First-principles data

ωB97X-D3(BJ) gives PtF6 + HCl → PtClF5 + HF (gas-phase protonolysis) a length of the reacting Pt–F bond in the first reactant of 1.82 Å, a MBO(Pt–F) for the reacting bond in the first reactant of 0.93, a net charge on the Pt atom in reactant 1 by Hirshfeld partitioning of 1.05 e, a reacting H-Cl bond distance in reactant 2 of 1.28 Å and a BO_Mayer(H–Cl) of the reacting bond in reactant 2 of 0.99.
rev-vdW-DF2 on r2SCAN+rVV10 geometries predicts that one H guest atom on free-standing monolayer 1H-MoS2 in which one S of the top face is swapped for O (from-below landing configuration) has a total magnetic moment of 1 Bohr magnetons.
HSE06 hybrid DFT predicts that a Ga vacancy neighboring Ga-site Hf in zincblende gallium phosphide (F-43m, no. 216) (in the most stable geometry along its diffusion pathway) (remark: a rival form or path lies close; not checked against measurements) has a lowest principal elastic dipole moment at charge -2 and EF = Ev (positive sign: defect expands the lattice) of -7.7 eV, an intermediate principal double-force moment of the defect (elastic dipole, positive = expansive), charge -2, Fermi level at the top of the valence band of -3.1 eV and a largest principal value of the elastic dipole tensor in charge state -2 with the Fermi level at the VBM (positive for lattice expansion) of 0.0 eV.
r2SCAN+rVV10 predicts that iPrOH adsorbed on Si(111), with one CH3 on each top Si atom (molecular adsorption, coverage 0.87 nm⁻²) has a shortest adsorbate-surface H···H contact (non-bonded) of 2.27 Å.
r2SCAN+rVV10 with PBEsol's Born charges and ε∞ predicts that Pb-doped Sr4Ti3O10 (Ruddlesden-Popper phase, 4 Sr replaced per 2 formula units) (lowest-energy arrangement found, stress-free, space group P1, axes of the ideal Ruddlesden-Popper cell with a ≤ b, single domain at 0 K, clamped strain) (remark: this method missed its lab check; the cell is polar, so this may be a frozen ferroelectric's response; its symmetry isn't settled) has an average static dielectric constant of 86.5, a static κ along the a axis of 130, a b-axis static k value of 38.5 and a static εr along c of 91.1.
HSE06 (partly with r2SCAN force constants) + T-matrix gives Fe at an interstitial site in wurtzite gallium nitride (defect charge +2, spin magnetic moment 4 μB) (remark: not checked against measurements; the defect's scattering is probably a little low; a charged defect's resonance can depend on the cell's size; leaves out scattering by the defect's spin or reorientation; the force constants are rough) a lowest resonance frequency in phonon scattering from the phase shifts, including broad resonances of 2.6 THz.
harmonic transition-state theory on RPBE//rev-vdW-DF2 gives Si3H8* → SiH3SiHSiH3* + H* on Co/Si-terminated CoSi(100) with 3.2 Me-amd per nm² (1.56 nm² cell, Me-amd: N,N'-dimethylacetamidinate) (remark: the layer has a lower arrangement that the search missed; the barrier may be far too high, as the path may not begin at the reactant's lowest pose) a log10(reaction probability per collision from the gas) at 300 °C, site blocking by the layer ignored of -37.9.
HSE06 hybrid DFT predicts that interstitial O atom in the vicinity of the a-Al2O3/a-SiO2 interface (a-Al2O3, 3.4 Å from interface 1, bonding 1 O + 1 Si (charge +1) / 2 Si (charge -2)) (remark: one site in one model; a metastable level; includes a wider rearrangement of the stack; the defect moves or rebonds away from this site; not converged with the cell's size; an unsure charge correction; its depth differs with its charge; this method missed its lab check; includes rebonding) has a vertical charge transition level above the VBM of amorphous Al2O3 (charge -1 → -2) of 5.07 eV, an E_rel (q: -1 → -2, after the vertical transition) of 4.91 eV and a mass-weighted atomic displacement on charge capture or emission, ΔQ (-1/-2) of 24.4 amu^½ Å.
rev-vdW-DF2 predicts that the reaction Ru(hfac)2(CO)2(g) + Si2H6(g) → Ru(s) + 2 SiH3OC(CF3)(CHC(CF3)(O))(g) + 2 CO(g) (hfac: hexafluoroacetylacetonate) (remark: this method missed its lab check, putting depositions too far uphill) has an electronic contribution to the reaction energy of 1.34 eV, a free energy of reaction, ΔGr, at 200 °C and a partial pressure of 1 bar for each gas of -0.50 eV, a free energy of reaction, ΔGr, at 300 °C and a partial pressure of 1 bar for each gas of -0.87 eV and a free energy of reaction, ΔGr, at 400 °C and a partial pressure of 1 bar for each gas of -1.23 eV.
r2SCAN on r2SCAN+rVV10 geometries gives a Hf atom (bonded to 4 N, and to O of the surface) of intact adsorbed Hf(NEt2)4 on hydroxylated monoclinic HfO2(-111), with 2.3 terminal OH and 2.3 bridging OH per nm² (coverage 0.57 per nm²) (remark: at best metastable, as a reacted form is lower) a ground-state q_Bader(Hf) of 2.41 e, a Bader charge of Hf with the core hole (hole charge included) of 2.40 e and a number of electrons gained by the adsorbate on core-hole formation from Bader analysis, which overestimates the charge transfer of 0.17.
LAK on r2SCAN geometries predicts that an O atom (bonded to 3 Ga; 2.68 Å from the defect) at interstitial H (charge +1; as a hydroxyl; nearest metals Ga at 2.3 Å, Ga at 2.4 Å, Ga at 2.7 Å, Ga at 2.7 Å and Ga at 3.0 Å) in amorphous Ga2O3 (remark: such values missed their lab check; a learned potential made the glass) has a ¹⁷O quadrupolar coupling constant C_Q of 5.20 MHz.
r2SCAN + T-matrix and Boltzmann transport predicts that W on Ga's site in zinc-blende GaAs (F-43m) (neutral, 1 unpaired electron) (remark: this method missed its lab check; leaves out scattering by the defect's spin or reorientation; rough, as the forces aren't linear in the displacement; the force constants are rough; sensitive to a small gap between the defect's levels) has a lattice thermal conductivity at 300 K for a defect concentration of 1 × 10¹⁷ cm⁻³ of 42.5 W/m-K, a lattice thermal conductivity κL (300 K, 1e18 defects/cm³) of 42.1 W/m-K, a κ_lat(300 K) at a defect concentration of 1×10¹⁹ cm⁻³ of 38.7 W/m-K, a lattice thermal conductivity at 300 K for a defect concentration of 1 × 10²⁰ cm⁻³ of 25.3 W/m-K and a 300 K lattice thermal conductivity at a defect density of 1E21 cm-3 of 10.1 W/m-K.
harmonic transition-state theory on RPBE//rev-vdW-DF2 gives the reaction H2* + Cl* → HCl* + H* on Si-terminated PtSi(011) (axes b < a < c) precovered with 6.3 Cl per nm² (cell cross-section 1.58 nm^2) (remark: the surface itself rearranges) a log10 of the reverse reaction rate per site in s⁻¹ at unit coverages and 300 °C of -0.5.
HSE06 hybrid DFT gives Si-site Ir in β-silicon nitride (P63/m, no. 176) (charge 0, spin 1/2, about Cs symmetry, nucleus: Si with 4 N at 1.71 to 1.76 Å, 2.97 Å from the atom with the most spin, mean of 2 alike) (remark: the isotropic part lacks core polarization) a ²⁹Si HFC Axx (principal value of smallest magnitude) of -13.2 MHz, a ²⁹Si principal hyperfine coupling constant (intermediate in magnitude) of -13.7 MHz and a largest-magnitude principal value of the ²⁹Si hyperfine tensor of -16.9 MHz.
r2SCAN on HSE06 geometries gives F on O's site next to F on O's site in cubic Y2O3 (Ia-3) (charge -1, spin 1/2, about C1 symmetry, nucleus: O with 4 Y at 2.22 to 2.28 Å, 3.97 Å from the atom with the most spin) an integrated spin magnetization in the atom's Voronoi volume of 0.063 electrons.
rev-vdW-DF2 predicts that the reaction Sc(N(CH3)2)3* + H* → Sc(N(CH3)2)2* + HN(CH3)2* on Sc/Si-terminated ScSi(010) (axes c < a < b) (remark: this method puts whole depositions too far uphill) has an energy change of the surface reaction, each species adsorbed on its own of 1.15 eV.
r2SCAN+rVV10 on r2SCAN geometries predicts that one impact of a neutral 25 eV Ar atom on initially bare Cu(111) after adding 9.1 Cl per nm² (normal incidence, aimed 0.1 Å from the highest Cu atom, on a line passing 1.83 Å from Cl 1.6 Å above the top and 1.97 Å from Cl 1.6 Å above the top, slab at 0 K, at the moment of greatest force on the projectile) (remark: not checked against measurements; one trajectory, not a mean) has a potential energy relative to the slab at rest and the projectile at infinity of 11.64 eV.
TASK predicts that N on O's site near the interface of amorphous Al2O3 on amorphous InGaZnO4 (1.8 Å into the amorphous InGaZnO4 from interface 2, at a site bonded to 2 In + 2 Zn) (remark: one site in one model; a metastable level in HSE06; the glass itself may hold the carrier; includes a wider rearrangement of the stack; not converged with the cell's size; an unsure charge correction; the same calculation in HSE06 missed its lab check) has an ε(+4/+3) − E_VBM, a-InGaZnO4 of 1.88 eV and an ε(+3/+2) − E_VBM, a-InGaZnO4 of 1.69 eV.
ωB97M-V/SMD//B3LYP-D4 gives the second TS for breaking the Si-Si bond of SiHF2-SiH3 (model cluster for silicon) by NH2O⁻ in water (3 further explicit waters, etchant at 1 mol/L, associative path; at this point: Si-O forms) a Wiberg bond index of the Si–Si bond to the leaving group of 0.83, an IAO atomic charge at the Si centre of 1.34 e, an intrinsic atomic orbital (IAO) charge of the departing silicon of 0.23 e and a Si-O Wiberg bond order (forming bond) of 0.22.
r2SCAN+rVV10//rev-vdW-DF2 gives Ir(Me-amd)(CO)2* -> Ir(CH3NC(CH3)NCH2)(CO)2* + H* on Ir(111) with 11.2×10¹⁴ Al cm⁻² preadsorbed (1.61 nm² cell, Me-amd: N,N'-dimethylacetamidinate) (remark: the same calculation in rev-vdW-DF2 missed its lab check on clean surfaces' barriers; the barrier may be far too high, as the path may not begin at the reactant's lowest pose; the search may have missed a lower arrangement of the layer; only an estimate, as no saddle converged) a transition-state energy relative to the gas-phase reactant of -3.10 eV.
r2SCAN+rVV10 predicts that the band of the Si-O stretch of OH bonded to Si (mixed with the bend of OH bonded to Si; motion of the slab's own bonds; 8 modes per cell) at the reacting site before the step O-H* + HfCl4 → O-HfCl3* + HCl on low-cristobalite SiO2(101) (single-silanol coverage: 4.9 nm⁻²) (supercell cross-section 1.6 nm²) (remark: such values missed their lab check in r2SCAN+rVV10) has a position of the band's lowest-lying mode in the harmonic approximation of 890 cm^-1, a maximum harmonic wavenumber among the band's modes of 957 cm^-1, a harmonic wavenumber for polarization perpendicular to the surface of 926 cm^-1 and an IR frequency in the harmonic approximation, with the E-field along the surface of 914 cm^-1.
ωB97M-V/SMD//B3LYP-D4 predicts that H3O⁺-mediated Si–N bond hydrolysis in SiF3–NHSi(CH3)3 (SiCN cluster model) in aqueous solution (1 M etchant, 3 more waters treated explicitly, associative channel) (remark: this method missed its lab check; probably too high, as the hydronium must stay beside the bond) has a ΔE_elec of the reactant complex vs. separated reactants of -26.1 kJ mol⁻¹, a ΔE‡_el (separated reactants → TS1, Si-O bond formation) of -21.5 kJ mol⁻¹, a ΔEel (separated reactants → INT1 adduct) of -26.8 kJ mol⁻¹, a TS2 electronic energy (H transfer, vs. free reactants) of -21.5 kJ mol⁻¹, an electronic energy of the adduct intermediate IM2 with respect to the separated reactants of -61.0 kJ mol⁻¹ and an electronic energy of the hydrogen-transfer transition state (TS3) referenced to the infinitely separated reactants of -53.8 kJ mol⁻¹.
RPBE+D4 predicts that Ru at the coincidence interface of Rh(111) with two sheets of graphene (one solute atom per 0.81 nm², matched at 13:16 surface cells, rotated by 13.9°, graphene strained by -1.6% and -1.6%) (remark: not checked against measurements; an idealized interface, with no sites tried inside the graphene; its dispersion energy is unsure; its electronic state is unsure) has a segregation energy at the most stable site, relative to a substitutional site in bulk Rh (negative = favorable segregation) of -0.13 eV.
r2SCAN on r2SCAN+rVV10 geometries gives a C atom (bonded to 3 H and C; one of 4 alike) of intact adsorbed SiH3(NiPr2) on hydroxylated monoclinic ZrO2(-111), with 4.5 bridging OH per nm² (coverage 0.75 per nm²) (remark: a bond of the surface opens) a ground-state q_Bader(C) of 0.06 e, a Bader charge of C with the core hole (hole charge included) of -1.08 e, a number of electrons gained by the adsorbate on core-hole formation from Bader analysis, which overestimates the charge transfer of 0.13 and an initial-state C 1s CLS range over like atoms (max − min) of 0.44 eV.